{"formula": "Au₂InGaO₄", "sg": "C2/m", "xc": "r2SCAN", "ρ_calc [g cm⁻³]": 9.996, "average nearest-neighbor distance [Å]": 2.039, "lattice parameter a [Å]": 12.44, "b lattice parameter [Å]": 3.151, "cell length c [Å]": 5.495, "conventional unit cell angle β [°]": 97.85}
{"formula": "TaNbO₅", "sg": "P2₁/m", "xc": "PBEsol", "lattice parameter a [Å]": 3.841, "b lattice parameter [Å]": 7.712, "cell length c [Å]": 6.773, "ρ_calc [g cm⁻³]": 6.093, "average nearest-neighbor distance [Å]": 1.924, "conventional unit cell angle β [°]": 106.0}
{"formula": "W₅Mo₂", "sg": "Fmmm", "case": "(100) in-plane biaxial strain of +2.25%, no out-of-plane cell relaxation", "xc": "EAM (force field)", "E_strained − E_unstrained [meV per atom]": 32.87, "average in-plane stress (σxx + σyy)/2 (tensile > 0) [GPa]": 13.96}
{"formula": "SiGe₇", "sg": "Pmm2", "case": "+2.25% shear, axes [100] and [010]", "xc": "RPBE", "E_strained − E_unstrained [meV per atom]": 1.203, "τ [GPa]": 0.744}
{"formula": "Sr2RuPbO6", "sg": "P4/mmm", "xc": "MACE-MPA-0 (machine-learned potential)", "Voigt–Reuss–Hill shear modulus [GPa]": 59.88, "modulus of elasticity (Hill average) [GPa]": 154.1, "c11 [GPa]": 227.9, "c12 [GPa]": 70.35, "c13 [GPa]": 69.66, "c33 [GPa]": 210.2}
{"formula": "Mn2NiZnAl4", "sg": "Pmmm", "xc": "SevenNet-0 (machine-learned potential)", "minimum optical phonon frequency ω_min at the Γ point (imaginary modes negative) [cm^-1]": 59.19}
{"formula": "InC", "sg": "Fm3̄m", "xc": "PET-OMat-S (machine-learned potential)", "V/N [Å³/atom]": 13.9}
{"formula": "NaSn₂As₂", "sg": "R3̄m", "xc": "PBEsol", "D(E) averaged from about 0.2 eV below to about 0.2 eV above EF [states/eV per atom]": 0.316}
{"formula": "Y₃MnNi₅", "sg": "R3̄", "xc": "PBE", "lattice parameter a [Å]": 7.833, "cell length c [Å]": 17.09}
{"formula": "hafnium titanate", "sg": "C2/m", "xc": "LAK", "remark": "doubtful", "conduction-band effective mass [m₀]": 3.43}
{"formula": "VPtSSe₃", "sg": "Pm", "xc": "PBE+D3(BJ)", "V/N [Å³/atom]": 19.1}
{"formula": "VNbC2", "sg": "P-6m2", "xc": "PBE", "V/N [Å³/atom]": 10.2}